{"formula": "NaLiCdF4", "sg": "Imma", "xc": "r2SCAN", "m_h* along c [m_e]": 2.6, "effective hole mass parallel to b [m_e]": 5.1, "hole effective mass along [100] [m_e]": 8.0}
{"formula": "CaV(BO3)2", "sg": "P-1", "xc": "r2SCAN+U", "effective mass of holes in a direction inclined at 10° to [111] [m_e]": 2.0, "effective mass of holes in a direction inclined at 9° to [111̄] [m_e]": 3.7, "effective mass of holes in a direction inclined at 20° to [11̄1̄] [m_e]": 12}
{"formula": "SnMgLi₂S₄", "sg": "I4̄", "xc": "r2SCAN", "ab-plane hole mass [m_e]": 1.5, "m_h* along c [m_e]": 1.4}
{"formula": "ordered Sn₀.₅Si₃.₅N₅", "sg": "Pc", "xc": "r2SCAN", "hole effective mass at 13 degrees from the crystallographic a direction [m_e]": 1.0, "effective hole mass parallel to b [m_e]": 1.6, "hole effective mass at 13 degrees from the direction perpendicular to the ab plane [m_e]": 2.5}
{"formula": "Sm2TiO5", "sg": "Pnma", "xc": "r2SCAN", "effective hole mass parallel to b [m_e]": 1.6, "m_h* along c [m_e]": 1.7}
{"formula": "RbTlMgCl4", "sg": "P21/m", "xc": "r2SCAN+rVV10", "hole effective mass at 7 degrees from the crystallographic a direction [m_e]": 0.97, "effective hole mass parallel to b [m_e]": 6.8, "hole effective mass at 7 degrees from the direction perpendicular to the ab plane [m_e]": 8.2}
{"formula": "CuBiTlCl₆", "sg": "C2", "xc": "r2SCAN+rVV10", "effective mass of holes in a direction inclined at 21° to [101̄] [m_e]": 2.7, "effective mass of holes in a direction inclined at 19° to [101] [m_e]": 9.7, "effective hole mass parallel to b [m_e]": 16}
{"formula": "C₂₂H₈F₈", "sg": "P1̄", "xc": "r2SCAN+rVV10", "effective mass of holes in a direction inclined at 6° to [101̄] [m_e]": 11}
{"formula": "TlK₃Cl₄", "sg": "I4/mmm", "xc": "r2SCAN+rVV10", "ab-plane hole mass [m_e]": 0.39, "m_h* along c [m_e]": 32}
{"formula": "ErPm₂Li₃Se₆", "sg": "C2/m", "xc": "r2SCAN", "m_h* (⊥ ab plane) [m_e]": 0.34, "effective hole mass parallel to b [m_e]": 1.9, "hole effective mass along [100] [m_e]": 1.9}
{"formula": "GaSe₂", "sg": "P1", "xc": "r2SCAN+rVV10", "hole effective mass at 3 degrees from the crystallographic a direction [m_e]": 0.71, "hole effective mass at 3 degrees from the direction perpendicular to the ab plane [m_e]": 1.8, "hole effective mass at 10° from the b axis [m_e]": 4.7}
{"formula": "K₂CN₄O₅", "sg": "P2₁/c", "xc": "r2SCAN", "effective mass of holes in a direction inclined at 22° to [101] [m_e]": 21}
{"formula": "C₈H₁₇BrN₂", "sg": "P2₁", "xc": "r2SCAN+rVV10", "effective hole mass parallel to b [m_e]": 4.6, "effective mass of holes in a direction inclined at 4° to [101] [m_e]": 5.6, "effective mass of holes in a direction inclined at 4° to [101̄] [m_e]": 28}
{"formula": "Am₂GeMoO₈", "sg": "I4̄", "xc": "r2SCAN", "ab-plane hole mass [m_e]": 14, "m_h* along c [m_e]": 19}
{"formula": "BiAgCa₂S₄", "sg": "Fmm2", "xc": "r2SCAN", "hole effective mass along [100] [m_e]": 0.40, "m_h* along c [m_e]": 0.50, "effective hole mass parallel to b [m_e]": 32}
{"formula": "PbO", "sg": "Fmm2", "xc": "r2SCAN+rVV10", "effective hole mass parallel to b [m_e]": 0.50, "hole effective mass along [100] [m_e]": 2.1, "m_h* along c [m_e]": 2.8}
{"formula": "Sn₂CaN₂", "sg": "R3̄m", "xc": "r2SCAN+rVV10", "ab-plane hole mass [m_e]": 2.4, "m_h* along c [m_e]": 0.23}
{"formula": "chalcopyrite InAgSe₂", "xc": "r2SCAN+rVV10", "ab-plane hole mass [m_e]": 0.76, "m_h* along c [m_e]": 0.31}
{"formula": "WLa₂SrO₇", "sg": "P2₁/c", "xc": "r2SCAN", "effective mass of holes in a direction inclined at 3° to [101̄] [m_e]": 5.0, "effective hole mass parallel to b [m_e]": 6.7, "effective mass of holes in a direction inclined at 24° to [101] [m_e]": 15}
{"formula": "C₁₀H₈CoN₂O₆V₂", "sg": "P1̄", "xc": "r2SCAN+rVV10", "effective mass of holes in a direction inclined at 12° to [110] [m_e]": 18, "effective mass of holes in a direction inclined at 12° to [11̄0] [m_e]": 32}
{"formula": "La2AcO4Br", "sg": "P4/mmm", "xc": "r2SCAN", "ab-plane hole mass [m_e]": 1.3}
{"formula": "CeNaKF₆", "sg": "P3̄", "xc": "r2SCAN", "ab-plane hole mass [m_e]": 13, "m_h* along c [m_e]": 16}
{"formula": "CsO₃", "sg": "P2₁/c", "xc": "r2SCAN", "effective mass of holes in a direction inclined at 14° to [101] [m_e]": 16, "effective hole mass parallel to b [m_e]": 20, "effective mass of holes in a direction inclined at 6° to [101̄] [m_e]": 28}
{"formula": "IrBa₃O₆", "sg": "C2/m", "xc": "r2SCAN", "effective hole mass parallel to b [m_e]": 2.4, "hole effective mass at 27° from the a* axis [m_e]": 6.2, "hole effective mass m_h* at 27° from [001] [m_e]": 7.3}